[LDA] CsGaP (100) surface (Immm), 3.8 Å slab: electron affinity (EA) = 2.16 eV
[r2SCAN+rVV10] Y8CoIn3 (P63mc), neutral vacancy on the Y sublattice (V_Y) (site 4 of 4), 24-site supercell, all Δμ = 0 relative to the elemental phases (remark: doubtful: it includes the strain energy of another functional's geometry): formation enthalpy = 2.47 eV
[r2SCAN] Co2Pt3 (I4/mmm), Fe substitutional on Co (Fe_Co), on 1 of 10 sublattice sites: DOS within ~0.4 eV of E_F = 0.740 states/eV per atom, spin polarisation of the electronic states near the Fermi level = -55.08 %, net spin magnetisation per cell = 27.34 μ_B, largest local spin magnetic moment μ_spin = 3.331 μ_B
[HSE06] molybdenum disilicide (001) surface (Pnma), 4.2 Å slab: DOS within ~0.2 eV of E_F = 0.193 states/eV per atom
[PBEsol+SOC] Mg2AlBiO6 (R3), neutral vacancy on the Mg sublattice (V_Mg) (site 2 of 2), periodic cell with 40 atoms: net spin magnetisation per cell = 2 μ_B, largest local spin magnetic moment μ_spin = 0.293 μ_B, max. abs. orbital moment on a single atom = 0.003 μ_B
[HSE06] BaZnGa (Pnma): DOS within ~0.4 eV of E_F = 0.581 states/eV per atom
[r2SCAN] CdHg4Se2Te3 (R3m), (11-20) surface, 6.8 Å film: average nearest-neighbour interatomic distance = 2.715 Å, z_max − z_min of the slab's atomic positions = 5.123 Å, separation of the closest pair of atoms = 2.611 Å
[r2SCAN] Hf3Ru4Al (Pmmm): a-axis lattice constant = 3.206 Å, b lattice parameter = 4.461 Å, unit-cell parameter c = 8.942 Å, mass per unit volume = 12.55 g/cm3, average nearest-neighbour interatomic distance = 2.704 Å, mean separation ⟨d⟩ between hafnium and its 8 closest neighbors = 2.756 Å
[PBEsol] IrCuAl2 (Cmme), Ge substitutional on Al (Ge_Al) (14-fold site), on 1 of 24 sublattice sites: substitutional energy = 1.71 eV
[HSE06] MgScZnIn (F-43m), Ag substitutional on Mg (Ag_Mg), on 1 of 8 sublattice sites: substitutional energy = 0.01 eV
[HSE06] NiAs-type titanium monoselenide, Pt substitutional on Ti (Pt_Ti), on 1 of 18 sublattice sites: DOS within ~0.4 eV of E_F = 0.469 states/eV per atom
[HSE06] In6PSb5 (Cm), neutral vacancy on the In sublattice (V_In) (site 5 of 6), periodic cell with 36 atoms: calculated occupied-unoccupied gap = 0.000 eV
[r2SCAN] Ag6BiPSe8 (F-43m): DOS within ~0.4 eV of E_F = 0.459 states/eV per atom, mixing energy relative to Ag3BiSe4 and Ag3PSe4 in the P-43m structure = 27.21 meV per atom
[r2SCAN] Fr4AuCl3 (Cmmm), neutral vacancy on the Fr sublattice (V_Fr) (next to 1 Au and 5 Cl), 32-site supercell, all Δμ = 0 relative to the elemental phases: formation enthalpy = 4.32 eV
[r2SCAN] Ni2P2O7 (C2/m), neutral O vacancy (site 3 of 3), 33-atom cell (remark: not the ground state): net spin magnetisation per cell = 12 μ_B, largest local spin magnetic moment μ_spin = 1.742 μ_B
[r2SCAN-L] HfSTe (P-3m1), Sb substitutional on Te (Sb_Te), on 1 of 8 sublattice sites (remark: doubtful: it includes the strain energy of another functional's geometry): substitutional energy = 1.39 eV